Simulation summary

Ga3AlSbAs3 (space group Pm, No. 6) was studied in PET-OMat-S (machine-learned potential), where its formation energy equals -0.3 eV per atom.
sphalerite (ZnS) (+1.6% biaxial strain in (110), no Poisson relaxation) was studied in vdW-DF3-opt1, where its calculated band gap equals 1.8 eV. Measurements on unstrained ZnS (zinc blende, F-43m) find a band gap of 3.7 eV.
Y3RuZn2 (space group P4/mmm) was studied in r²SCAN, where its density of states within about 0.2 eV of the Fermi level equals 0.710 states/eV per atom.
Pt2Ge2TeS (space group P21, No. 4) (at 5 gigapascals) was studied in PBE0-1/3+SOC, where its volume equals 18 Å³ per atom.
In6P3BiSb2 (space group P3m1, No. 156) was studied in PET-OMat-S (machine-learned potential), where its elastic constant C44 equals 16.65 GPa, its Poisson's ratio (Hill average) equals 0.305, its longitudinal speed of sound in a polycrystal equals 3.529 km/s, its transverse speed of sound in a polycrystal equals 1.868 km/s and its elastic Debye temperature equals 196.0 K.
Ti2PdCu (space group P4/mmm) was studied in HSE06, where its elastic Debye temperature equals 338.4 K.
TaCo2Ni (space group P4/mmm, No. 123) was studied in r²SCAN-L, where its net magnetic moment equals 0.2 μB per atom.
CdHg2BeS4 (space group Cm, No. 8) was studied in r²SCAN+rVV10, where its hole mass (harmonic mean over directions) equals 0.301 m_e.
CsLaLuF7 (space group Amm2, No. 38) was studied in r²SCAN, where its formation energy equals -4.1 eV per atom.
BaAgGa3 (space group I4mm) (+1.6% biaxial strain in the (001) plane) was studied in r²SCAN+D3(BJ), where its volume equals 23 Å³ per atom.
Within r²SCAN, Zn2STe (space group P3m1, No. 156) (ε_biax = -2.4% in the (11-20) plane) is found to have an energy relative to the unstrained cell of 9.688 meV/atom and a mean in-plane stress, positive in tension of -2.697 GPa.
Within LAK, MoRh (space group P-6m2, No. 187) is found to have a density of states within about 0.2 eV of the Fermi level of 0.953 states/eV per atom and a mean Fermi velocity of 4.723 10⁵ m/s.
Al6SbAs5 (space group Cm, No. 8) was studied in r²SCAN, where its volume equals 25 Å³ per atom.
VWN2 (space group Pmm2, No. 25) was studied in LDA, where its formation energy equals -1.1 eV per atom.
Within PBEsol+DMFT, Ti4ZnInO2 (space group P-6m2, No. 187) is found to have a largest lasting moment of a d shell in the paramagnet of 0.248 μB, a largest instantaneous moment of a d shell of 1.641 μB and a mass enhancement of the quasiparticles of 1.291.
MgRuRhSi (space group F-43m, No. 216) was studied in PBEsol, where its formation energy equals -0.6 eV per atom.